InMe3 adsorbed on amorphous HfO2 with 6.7 F per nm², associative (non-dissociative) adsorption at 0.84 nm⁻² | RPBE-D3//r2SCAN+rVV10 (remark: not checked against measurements; one small patch, and a learned potential made the glass; the surface is metastable, as it has a lower form) | adsorption energy, defined as E(adsorbate/surface) − E(surface) − E(free adsorbate): -0.92 eV
O2 adsorbed on Ru(0001) precovered with 2.0 tmm per nm², 1.02 nm² cell, tmm: trimethylenemethane | rev-vdW-DF2 (remark: this method missed its lab check on clean surfaces; an adsorbed state may be short-lived; it may split as it lands) | energy of adsorption (negative = exothermic): -2.42 eV